GGA-PBEsol predicts that trigonal Sr3Pt (P312, No. 149) has a density of states N(E) averaged over approximately E_F ± 0.4 eV of 0.593 states/eV per atom.
HSE gives a rhombohedral ordered InP0.25Sb0.75(11-20) slab (R3m, No. 160) (9.0 Å film) a theoretical band gap E_g of 1.37 eV.
r²SCAN predicts that a bismuth substitutional on indium (next to 2 In and 10 Sr) in monoclinic Sr7In3O2 (P2/m, No. 10) (1 in 6) has an a-axis length of 5.189 Å, a cell parameter along the b axis of 5.190 Å, a lattice constant c of 13.13 Å, an average distance from the dopant site to its 12 nearest neighbors of 3.669 Å and a lattice volume change on a per-atom basis of 0.676 %.
HSE predicts that a barium substitutional on titanium in tetragonal perovskite PbTiO3 (1 in 8) has a theoretical largest gap near E_F of 3.207 eV and a theoretical energy separation between the highest filled and lowest empty states of 0.000 eV.
GGA-PBEsol gives a neutral Al-on-Ru antisite in RuRhCoAl (P3m1) (36-atom cell) an average displacement of first-nearest-neighbor atoms away from the defect site of 0.034 Å and a maximum host-atom displacement of 0.071 Å.
r²SCAN gives a neutral S vacancy (site 3 of 4) in CdZn3S4 (Cm) (32-atom cell, from the pure elements) a formation energy E_f of 4.30 eV.
GGA-PBEsol predicts that tetragonal Pd8Te (I4/mmm, No. 139) has a formation energy from the elements of -0.15 eV per atom.
HSE predicts that the (110) surface of Al2Se3 (Imm2) (7.3 Å film) has a CBM depth below vacuum of 3.49 eV.
PET-OMat-S (machine-learned potential) predicts that tetragonal MgTmSn (I4/mmm, No. 139) has an atomic volume of 25.0 A^3/atom.
r²SCAN gives a tetragonal CaSc4Zn5(101) slab (P4/mmm, No. 123) (13.2 Å film) a mean NN distance of 2.850 Å, a slab thickness between the outermost nuclei of 12.59 Å and a smallest interatomic separation of 2.742 Å.
r2SCAN+D3(BJ)-ATM gives a neutral missing oxygen atom (next to 1 Ir) in orthorhombic Sc2IrInO8 (Cmmm, No. 65) (24-atom cell) a density of states N(E) averaged over approximately E_F ± 0.4 eV of 0.455 states/eV per atom.
r2SCAN+D3(BJ)+SOC predicts that a phosphorus substitutional on tellurium in tetragonal CuHg2GaTe4 (I-42m, No. 121) (1 in 16) (remark: doubtful: it includes the strain energy of another functional's geometry) has an energy of substitution of 0.50 eV.
HSE gives Bi substituting for Cd (site 1 of 2) in MgCd3Te4 (Amm2) (16.7% Bi) a theoretical largest gap near E_F of 0.296 eV, a theoretical energy separation between the highest filled and lowest empty states of 0.000 eV, a M_tot per cell of 0.997 μ_B and a maximum site-projected spin moment of 0.304 μ_B.
HSE predicts that the (11-20) surface of YNi2Ga (P63/mmc) (10.2 Å film) has a density of states N(E) averaged over approximately E_F ± 0.2 eV of 0.454 states/eV per atom.
HSE predicts that a rhombohedral KInSbH(11-20) slab (R3m, No. 160) (6.8 Å film) has a slab thickness between the outermost nuclei of 5.111 Å and a smallest interatomic separation of 1.804 Å.
GGA-PBEsol gives trigonal Sc7Hf2 (P-31m, No. 162) a C33 of 113.2 GPa, a C44 of 23.24 GPa and a Hill-averaged Poisson ratio of 0.299.
LAK gives triclinic ordered ReS0.5SeTe0.5 (P-1, No. 2) a m_h* (harmonic average over directions) of 0.922 m_e.
GGA-PBEsol gives a tetragonal Mg5Au4Ge(101) slab (P4/mmm, No. 123) (9.5 Å film) (remark: doubtful) a density of states N(E) averaged over approximately E_F ± 0.2 eV of 0.321 states/eV per atom.
GGA-PBEsol gives hexagonal Pd6AuSn (P-6m2, No. 187) a formation energy from the elements of -0.29 eV per atom.
r2SCAN+SOC gives an orthorhombic V4WRu(100) slab (Cmmm, No. 65) (6.3 Å film) a density of states N(E) averaged over approximately E_F ± 0.2 eV of 1.151 states/eV per atom.
rVV10 predicts that a 2D form of rhombohedral Mn3PtS8 (R-3m, No. 166) (2 layers) has a maximum site-projected spin moment of 2.882 μ_B.
LDA gives a hexagonal V5Cr(10-10) slab (P63/mmc, No. 194) (12.8 Å film) a density of states N(E) averaged over approximately E_F ± 0.2 eV of 1.002 states/eV per atom.
GGA-PBEsol predicts that an aluminum substitutional on iron in awaruite (Ni3Fe) (1 in 8) has a density of states N(E) averaged over approximately E_F ± 0.4 eV of 0.840 states/eV per atom, a spin polarization near E_F of -53.06 %, a M_tot per cell of 33.02 μ_B and a maximum site-projected spin moment of 2.856 μ_B.
PET-OMAD-S (machine-learned potential) gives triclinic ordered Zr0.5Ti0.5Zn2Al5 (P-1, No. 2) (remark: doubtful) a bulk modulus of 78 GPa.